Relaxed structures from a DFT study of O on Si's site at the perfect screw dislocation in Si (Fd-3m)

They can include metastable forms and reference structures, such as a clean host or a free molecule. Learned potentials proposed many of the starting structures, and made any amorphous part.

The defect in the dipole's cell (OSi575, charge +2), relaxed in r2SCAN:
576
Lattice="20.3435 -18.8596 1.9249 19.8426 18.8596 -1.9245 0 0 15.3992" pbc="T T T"
Si 28.892 9.814 -0.943
Si 13.266 8.985 -0.7
Si 26.661 9.059 -0.715
Si 13.27 6.623 -0.635
Si 15.489 9.779 -0.554
Si 24.405 13.005 -0.567
Si 17.761 5.877 -0.468
Si 24.447 5.918 -0.527
Si 19.981 6.678 -0.453
Si 19.968 9.038 -0.492
Si 22.191 9.839 -0.531
Si 15.476 12.14 -0.512
Si 22.181 12.2 -0.476
Si 17.698 12.934 -0.435
Si 17.793 3.52 -0.328
Si 17.657 15.291 -0.283
Si 19.879 16.101 -0.275
Si 15.736 0.366 -0.038
Si 39.03 0.37 0.039
Si 19.842 18.455 -0.022
Si 5.591 0.436 0.083
Si 28.815 0.491 0.305
Si 13.506 -2.811 0.355
Si 26.873 -2.733 0.438
Si 5.485 2.782 0.359
Si 34.525 3.463 0.413
Si 32.31 2.638 0.536
Si 11.318 -3.701 0.644
Si 7.716 3.507 0.603
Si 11.306 -6.02 0.723
Si 7.708 5.881 0.691
Si 29.095 -6.769 0.769
Si 30.022 6.665 0.866
Si 9.918 9.012 0.942
Si 30.022 9.026 0.934
Si 9.923 6.65 1.035
Si 9.052 -6.686 1.051
Si 31.266 -5.941 1.128
Si 27.785 5.958 1.2
Si 12.136 9.801 1.177
Si 25.547 9.844 1.249
Si 30.807 -3.625 1.33
Si 12.203 2.678 1.338
Si 27.795 3.623 1.294
Si 14.403 5.854 1.333
Si 25.541 12.211 1.309
Si 6.756 -2.666 1.382
Si 16.626 6.648 1.432
Si 23.329 6.699 1.407
Si 16.615 9.007 1.384
Si 23.318 9.06 1.377
Si 18.838 9.805 1.431
Si 14.345 12.931 1.396
Si 4.536 -3.49 1.512
Si 25.592 2.772 1.53
Si 14.421 3.492 1.482
Si 21.108 5.9 1.478
Si 18.824 12.163 1.481
Si 21.044 12.965 1.47
Si 10.283 -0.549 1.599
Si 18.922 2.736 1.628
Si 21.136 3.54 1.61
Si 21.01 15.321 1.619
Si 33.205 -2.833 1.683
Si 25.542 0.411 1.834
Si 33.388 -0.478 1.887
Si 16.787 -0.428 1.943
Si 23.371 -0.393 1.903
Si 2.19 0.413 1.916
Si 12.403 0.355 1.875
Si 18.997 0.382 1.893
Si 6.672 -0.341 2.03
Si 35.642 0.326 1.954
Si 19.145 -16.133 2.204
Si 21.359 -15.316 2.212
Si 21.316 -3.539 2.19
Si 16.84 -2.784 2.176
Si 23.543 -2.738 2.225
Si 21.346 -12.957 2.339
Si 19.097 -6.698 2.329
Si 21.318 -5.895 2.332
Si 14.625 -3.587 2.284
Si 28.335 -3.548 2.25
Si 35.633 2.683 2.298
Si 4.363 3.578 2.283
Si 16.883 -12.224 2.386
Si 23.565 -12.154 2.403
Si 16.88 -9.862 2.43
Si 23.569 -9.793 2.426
Si 19.102 -9.058 2.38
Si 14.633 -5.943 2.419
Si 14.66 -13.03 2.484
Si 25.787 -6.634 2.463
Si 10.151 -2.772 2.511
Si 12.415 -9.092 2.633
Si 25.79 -8.989 2.55
Si 12.416 -6.742 2.634
Si 28.02 -5.875 2.61
Si 8.812 2.867 2.648
Si 31.173 3.472 2.582
Si 31.157 5.84 2.716
Si 28.926 0.398 2.866
Si 8.708 0.562 2.928
Si 28.894 9.828 2.911
Si 7.931 -5.867 3.041
Si 11.057 5.851 3.025
Si 32.462 -6.693 3.072
Si 28.969 2.748 3.124
Si 13.261 9.022 3.142
Si 7.941 -3.498 3.159
Si 11.06 3.484 3.172
Si 13.274 6.653 3.215
Si 26.674 6.703 3.167
Si 26.665 9.064 3.152
Si 24.45 5.92 3.328
Si 15.491 9.791 3.292
Si 22.188 9.833 3.314
Si 15.477 12.151 3.328
Si 24.401 12.996 3.27
Si 24.476 3.56 3.45
Si 17.755 5.871 3.377
Si 19.976 6.673 3.391
Si 19.965 9.033 3.353
Si 22.179 12.194 3.369
Si 17.7 12.943 3.412
Si 34.613 -3.57 3.478
Si 3.38 -2.721 3.49
Si 15.563 2.702 3.461
Si 17.781 3.511 3.515
Si 36.857 -2.782 3.565
Si 22.261 2.76 3.552
Si 17.657 15.301 3.554
Si 19.878 16.105 3.573
Si 26.835 -0.386 3.685
Si 3.239 -0.378 3.832
Si 20.12 -0.403 3.842
Si 36.86 -0.428 3.818
Si 15.607 0.358 3.818
Si 22.315 0.406 3.813
Si 19.826 18.457 3.849
Si 13.381 -0.458 3.921
Si 5.404 0.437 3.9
Si 39.07 0.381 3.853
Si 32.532 0.411 3.951
Si 22.496 -16.093 4.11
Si 17.969 -3.566 4.112
Si 24.82 -3.501 4.142
Si 20.188 -2.758 4.082
O 30.77 -2.292 4.127
Si 18.013 -15.361 4.159
Si 17.979 -5.923 4.248
Si 13.49 -2.803 4.202
Si 27.145 -2.721 4.159
Si 5.475 2.798 4.208
Si 18.004 -12.996 4.291
Si 24.696 -12.924 4.329
Si 20.226 -12.186 4.272
Si 20.228 -9.822 4.305
Si 22.453 -9.017 4.338
Si 15.76 -6.724 4.33
Si 22.457 -6.654 4.275
Si 34.529 3.5 4.289
Si 15.761 -9.084 4.37
Si 24.688 -5.855 4.357
Si 30.522 -0.64 4.368
Si 32.304 2.72 4.446
Si 13.544 -12.245 4.453
Si 26.919 -12.133 4.493
Si 13.542 -9.89 4.511
Si 26.925 -9.772 4.494
Si 11.255 -3.525 4.458
Si 7.66 3.692 4.485
Si 29.151 -6.624 4.62
Si 11.264 -5.9 4.557
Si 7.675 6.014 4.553
Si 29.153 -8.997 4.727
Si 30.027 6.648 4.705
Si 30.021 9.013 4.775
Si 9.93 9.055 4.782
Si 9.047 -6.668 4.909
Si 31.351 -5.768 4.906
Si 9.925 6.69 4.871
Si 27.818 5.862 5.039
Si 12.137 9.87 5.012
Si 27.845 3.479 5.135
Si 25.53 9.867 5.093
Si 31.468 -3.388 5.209
Si 6.764 -2.696 5.201
Si 12.213 2.648 5.213
Si 14.403 5.841 5.173
Si 16.616 9.005 5.229
Si 23.311 9.062 5.225
Si 25.524 12.223 5.161
Si 4.541 -3.505 5.347
Si 14.429 3.475 5.333
Si 21.1 5.904 5.324
Si 16.627 6.644 5.279
Si 23.32 6.701 5.253
Si 18.841 9.804 5.278
Si 18.83 12.164 5.326
Si 14.373 12.937 5.255
Si 21.052 12.968 5.317
Si 8.687 0.533 5.447
Si 25.612 2.757 5.365
Si 33.693 -2.751 5.494
Si 18.913 2.738 5.471
Si 21.127 3.545 5.451
Si 21.021 15.326 5.463
Si 25.734 0.406 5.629
Si 6.569 -0.372 5.733
Si 16.785 -0.431 5.743
Si 23.501 -0.384 5.731
Si 18.977 0.383 5.713
Si 33.717 -0.396 5.77
Si 2.19 0.411 5.814
Si 35.871 0.397 5.819
Si 12.298 0.323 5.868
Si 19.164 -16.125 6.044
Si 21.364 -3.529 6.01
Si 16.832 -2.784 6.01
Si 23.616 -2.732 6.021
Si 21.376 -15.316 6.054
Si 14.619 -3.593 6.126
Si 35.697 2.729 6.144
Si 4.358 3.573 6.138
Si 21.359 -12.956 6.184
Si 16.892 -12.206 6.239
Si 19.11 -9.046 6.23
Si 19.107 -6.687 6.179
Si 21.331 -5.885 6.177
Si 14.671 -13.004 6.346
Si 23.578 -12.153 6.251
Si 16.887 -9.847 6.281
Si 23.576 -9.794 6.275
Si 25.806 -6.645 6.325
Si 14.633 -5.948 6.258
Si 28.08 -3.495 6.345
Si 25.803 -9.008 6.4
Si 12.407 -6.731 6.434
Si 8.821 2.758 6.351
Si 12.41 -9.089 6.453
Si 28.032 -5.858 6.504
Si 10.157 -2.882 6.504
Si 31.132 3.499 6.483
Si 31.142 5.864 6.582
Si 10.264 -0.576 6.776
Si 30.398 -0.543 6.836
Si 28.891 9.814 6.752
Si 32.465 -6.599 6.917
Si 7.912 -5.862 6.899
Si 11.04 5.855 6.858
Si 7.906 -3.497 7.039
Si 11.029 3.485 6.988
Si 13.268 6.643 7.042
Si 26.663 6.713 6.962
Si 13.265 9.01 6.961
Si 26.658 9.066 6.97
Si 30.264 -2.85 7.086
Si 28.922 2.773 7.113
Si 15.494 9.779 7.141
Si 24.401 13.004 7.133
Si 17.76 5.88 7.229
Si 24.448 5.913 7.162
Si 19.981 6.68 7.244
Si 19.965 9.04 7.207
Si 22.189 9.84 7.166
Si 15.49 12.135 7.182
Si 22.176 12.201 7.225
Si 3.399 -2.724 7.332
Si 15.581 2.71 7.317
Si 24.472 3.553 7.282
Si 17.711 12.933 7.263
Si 34.755 -3.579 7.392
Si 22.255 2.758 7.385
Si 17.793 3.522 7.368
Si 17.71 15.287 7.432
Si 19.913 16.102 7.435
Si 36.948 -2.772 7.46
Si 22.308 0.401 7.606
Si 13.57 -0.453 7.736
Si 3.366 -0.38 7.689
Si 20.097 -0.403 7.661
Si 26.688 -0.37 7.694
Si 36.896 -0.422 7.729
Si 32.442 0.35 7.654
Si 15.735 0.366 7.657
Si 39.077 0.392 7.736
Si 19.857 18.455 7.684
Si 5.591 0.436 7.78
Si 17.971 -3.56 7.944
Si 20.195 -2.757 7.9
Si 22.49 -16.093 7.969
Si 18.058 -15.323 8.004
Si 24.671 -3.502 8.047
Si 18.027 -12.971 8.138
Si 20.243 -12.172 8.117
Si 22.451 -6.658 8.125
Si 17.974 -5.918 8.093
Si 13.505 -2.812 8.051
Si 28.78 0.57 8.054
Si 5.485 2.782 8.056
Si 34.54 3.488 8.122
Si 24.693 -12.93 8.188
Si 20.234 -9.815 8.153
Si 15.758 -9.077 8.22
Si 22.455 -9.016 8.186
Si 15.752 -6.719 8.179
Si 24.672 -5.859 8.208
Si 26.891 -2.697 8.163
Si 13.533 -12.222 8.308
Si 11.316 -3.701 8.341
Si 32.323 2.672 8.26
Si 7.716 3.505 8.299
Si 26.908 -12.129 8.391
Si 13.529 -9.858 8.36
Si 26.913 -9.778 8.373
Si 11.305 -6.02 8.42
Si 7.71 5.879 8.387
Si 29.151 -6.668 8.5
Si 29.147 -9.031 8.59
Si 30.02 6.68 8.568
Si 9.924 9.009 8.639
Si 30.023 9.037 8.634
Si 9.051 -6.686 8.748
Si 9.924 6.647 8.729
Si 31.362 -5.896 8.868
Si 27.766 6.015 8.887
Si 12.157 9.755 8.871
Si 25.546 9.842 8.944
Si 12.202 2.678 9.031
Si 27.758 3.699 8.972
Si 14.399 5.861 9.018
Si 25.54 12.209 9.007
Si 31.377 -3.536 9.057
Si 6.747 -2.669 9.085
Si 16.625 6.649 9.131
Si 23.33 6.696 9.1
Si 16.611 9.008 9.087
Si 23.317 9.058 9.073
Si 18.835 9.804 9.134
Si 14.371 12.909 9.103
Si 4.524 -3.491 9.216
Si 25.576 2.794 9.225
Si 14.42 3.497 9.173
Si 21.108 5.899 9.173
Si 18.817 12.163 9.19
Si 21.039 12.962 9.177
Si 33.598 -2.792 9.296
Si 10.282 -0.55 9.299
Si 18.922 2.736 9.323
Si 21.138 3.539 9.302
Si 20.999 15.316 9.346
Si 25.506 0.434 9.522
Si 16.788 -0.427 9.638
Si 23.342 -0.38 9.596
Si 33.51 -0.448 9.58
Si 2.2 0.411 9.62
Si 12.404 0.354 9.571
Si 18.998 0.382 9.585
Si 6.666 -0.344 9.73
Si 35.724 0.367 9.655
Si 19.168 -16.115 9.902
Si 21.376 -15.304 9.911
Si 21.285 -3.538 9.874
Si 16.849 -2.783 9.862
Si 23.492 -2.725 9.902
Si 21.355 -12.948 10.037
Si 19.094 -6.695 10.025
Si 21.312 -5.894 10.025
Si 14.63 -3.585 9.977
Si 35.667 2.711 9.997
Si 4.362 3.569 9.983
Si 16.891 -12.212 10.086
Si 23.572 -12.148 10.102
Si 16.882 -9.854 10.129
Si 23.571 -9.789 10.126
Si 19.104 -9.054 10.078
Si 14.635 -5.941 10.116
Si 14.669 -13.012 10.186
Si 25.793 -6.629 10.178
Si 28.047 -3.494 10.215
Si 10.151 -2.773 10.21
Si 12.418 -9.085 10.332
Si 25.789 -8.984 10.255
Si 12.418 -6.737 10.332
Si 8.809 2.86 10.346
Si 31.161 3.494 10.292
Si 28.026 -5.862 10.359
Si 31.157 5.857 10.419
Si 28.796 0.58 10.543
Si 8.704 0.556 10.627
Si 28.894 9.832 10.612
Si 7.93 -5.868 10.74
Si 11.058 5.836 10.719
Si 32.508 -6.76 10.781
Si 28.911 2.883 10.816
Si 7.94 -3.499 10.858
Si 30.231 -2.764 10.945
Si 11.059 3.473 10.868
Si 13.278 6.63 10.916
Si 26.666 6.717 10.874
Si 13.267 8.991 10.85
Si 26.662 9.074 10.856
Si 24.444 5.929 11.028
Si 15.488 9.783 11.002
Si 22.189 9.829 11.014
Si 24.402 12.99 10.973
Si 17.754 5.87 11.077
Si 19.977 6.67 11.091
Si 19.965 9.03 11.054
Si 15.466 12.144 11.053
Si 22.178 12.189 11.072
Si 17.687 12.938 11.126
Si 34.706 -3.598 11.21
Si 3.371 -2.728 11.206
Si 15.563 2.707 11.158
Si 17.783 3.51 11.213
Si 24.466 3.572 11.152
Si 36.913 -2.79 11.291
Si 22.254 2.767 11.253
Si 17.612 15.292 11.315
Si 19.845 16.096 11.308
Si 26.759 -0.335 11.399
Si 3.234 -0.386 11.541
Si 20.11 -0.399 11.542
Si 36.881 -0.435 11.529
Si 15.609 0.36 11.515
Si 22.301 0.415 11.515
Si 13.383 -0.457 11.619
Si 5.399 0.428 11.604
Si 32.502 0.361 11.602
Si 39.082 0.38 11.562
Si 19.813 18.449 11.565
Si 22.497 -16.097 11.812
Si 17.958 -3.564 11.809
Si 20.17 -2.754 11.777
Si 30.379 -0.544 11.848
Si 18.039 -15.342 11.858
Si 17.977 -5.922 11.946
Si 24.62 -3.495 11.883
Si 13.497 -2.802 11.898
Si 5.468 2.786 11.911
Si 18.013 -12.984 11.991
Si 24.688 -12.937 12.029
Si 20.232 -12.181 11.971
Si 20.224 -9.822 12.005
Si 22.444 -9.021 12.037
Si 15.758 -6.722 12.029
Si 22.436 -6.661 11.974
Si 26.825 -2.673 11.968
Si 34.524 3.49 11.978
Si 15.762 -9.08 12.07
Si 24.654 -5.857 12.057
Si 32.303 2.684 12.124
Si 13.545 -12.235 12.154
Si 26.909 -12.158 12.192
Si 13.543 -9.882 12.212
Si 26.908 -9.805 12.193
Si 11.26 -3.524 12.155
Si 7.653 3.674 12.186
Si 29.135 -6.701 12.342
Si 11.266 -5.898 12.257
Si 7.664 5.991 12.253
Si 29.134 -9.057 12.434
Si 30.024 6.656 12.408
Si 9.922 8.995 12.483
Si 30.021 9.019 12.477
Si 9.048 -6.665 12.609
Si 9.918 6.645 12.571
Si 31.381 -6.035 12.678
Si 12.137 9.768 12.749
Si 31.394 -3.722 12.776
Si 27.81 5.883 12.755
Si 25.533 9.863 12.803
Si 6.766 -2.7 12.904
Si 12.213 2.646 12.914
Si 27.825 3.509 12.861
Si 14.403 5.837 12.882
Si 16.616 9.001 12.936
Si 23.312 9.062 12.928
Si 25.528 12.219 12.866
Si 14.43 3.472 13.036
Si 21.1 5.904 13.027
Si 16.627 6.639 12.982
Si 23.32 6.702 12.959
Si 18.84 9.801 12.981
Si 18.827 12.162 13.033
Si 14.325 12.92 12.974
Si 21.05 12.965 13.02
Si 4.544 -3.511 13.054
Si 33.558 -2.821 13.128
Si 8.687 0.528 13.149
Si 25.592 2.783 13.079
Si 18.912 2.738 13.173
Si 21.127 3.546 13.157
Si 21.019 15.324 13.173
Si 33.652 -0.461 13.438
Si 6.569 -0.376 13.436
Si 16.784 -0.429 13.445
Si 23.476 -0.374 13.443
Si 18.977 0.384 13.419
Si 25.702 0.438 13.356
Si 2.179 0.401 13.522
Si 35.817 0.354 13.503
Si 12.3 0.322 13.567
Si 19.167 -16.128 13.747
Si 21.295 -3.529 13.734
Si 16.833 -2.782 13.715
Si 21.377 -15.321 13.757
Si 14.62 -3.59 13.828
Si 23.51 -2.721 13.769
Si 35.675 2.697 13.834
Si 4.348 3.558 13.841
Si 21.354 -12.963 13.885
Si 16.887 -12.212 13.939
Si 19.103 -9.051 13.932
Si 19.095 -6.692 13.88
Si 21.313 -5.888 13.879
Si 14.666 -13.012 14.044
Si 23.571 -12.164 13.951
Si 16.882 -9.852 13.982
Si 23.561 -9.807 13.973
Si 25.773 -6.671 14.014
Si 14.634 -5.947 13.959
Si 27.956 -3.518 13.968
Si 25.785 -9.031 14.095
Si 12.409 -6.729 14.136
Si 8.82 2.752 14.055
Si 12.41 -9.087 14.155
Si 27.989 -5.889 14.187
Si 10.163 -2.884 14.203
Si 31.13 3.48 14.161
Si 31.139 5.849 14.274
Si 30.36 -0.612 14.356
Si 10.266 -0.578 14.476
Si 7.914 -5.863 14.6
Si 30.17 -2.924 14.56
Si 11.039 5.843 14.568
Si 32.461 -6.739 14.672
Si 7.913 -3.498 14.738
Si 11.028 3.475 14.694
Si 26.669 6.704 14.688
Si 28.934 2.728 14.802
Si 3.398 -2.726 15.036
Si 15.58 2.709 15.021
Si 24.469 3.561 15.002
Si 34.502 -3.594 15.142
Si 22.253 2.761 15.097
Si 36.775 -2.799 15.194
Si 32.377 0.307 15.302
Si 22.308 0.405 15.327
Si 13.57 -0.451 15.439
Si 3.366 -0.381 15.393
Si 20.096 -0.402 15.372
Si 26.692 -0.391 15.39
Si 36.831 -0.446 15.433
Si 20.175 -2.755 15.634
Si 22.48 -16.104 15.674
Si 18.039 -15.344 15.702
Si 17.957 -3.56 15.661
Si 24.65 -3.519 15.738
Si 18.015 -12.988 15.838
Si 20.232 -12.184 15.818
Si 22.435 -6.668 15.823
Si 17.971 -5.92 15.799
Si 24.679 -12.948 15.889
Si 20.226 -9.826 15.854
Si 15.755 -9.082 15.922
Si 22.445 -9.026 15.886
Si 15.75 -6.722 15.882
Si 24.654 -5.874 15.9
Si 13.529 -12.231 16.006
Si 26.891 -12.157 16.09
Si 13.526 -9.865 16.06
Si 26.886 -9.815 16.067
Si 29.119 -9.105 16.277
